Formula  Symmetry  Theory  Result
Mg4MnTe5  #82  r2SCAN+rVV10  band gap pressure coefficient -40.1 meV/GPa; calculated derivative of the band gap with respect to ln V 1.58 eV; calculated direct band gap deformation potential ∂E_g,dir/∂ln V 1.58 eV; logarithmic derivative of the magnetic moment with respect to volume 0.04; bulk modulus of elasticity 39.5 GPa
Cu3La4Ni  #6  r2SCAN  avg. Bader charge (La) 1.10 e; avg. Bader charge (Ni) -1.22 e; avg. Bader charge (Cu) -1.06 e
GaMgZnZr  #47  r2SCAN  minimum Mg–Zn interatomic distance 2.87 angstrom; minimum Zr–Ga interatomic distance 2.87 angstrom
F6Na2RbTi  #58  r2SCAN+U  minimum Ti–F interatomic distance 1.97 angstrom; minimum Na–F interatomic distance 2.25 angstrom; minimum Rb–F interatomic distance 2.55 angstrom
Ag2Ba2Zn3  #12  r2SCAN  bulk modulus B_0 37 GPa
CrNa2O4Rb  #121  r2SCAN+U shifted to the HSE06 gap  long-wavelength refractive index 1.73; high-frequency dielectric constant ε_∞ 3.00; optical constant n at 589 nm 1.77; long-wavelength birefringence 0.020; 589 nm birefringence 0.030; E_onset (direct absorption, α = 1/μm) 4.20 eV
BaPd2Sb2  #139  r2SCAN+rVV10  density of states at the Fermi energy including spin-orbit interaction 0.39 per eV per atom
FeNi3Pd  P-1  r2SCAN  minimum Fe–Ni interatomic distance 2.43 angstrom; minimum Ni–Pd interatomic distance 2.55 angstrom